Computed values

Task: estimate the ωB97M-V/SMD//B3LYP-D4 with no outer waters result for the water-solvated [AgBr(H2O)2] complex (distorted T-shaped, singlet).
Answer: WBI(Ag–Br) 0.39, minimum silver–water Wiberg bond index 0.06 and max Wiberg BO for Ag–aqua bonds 0.13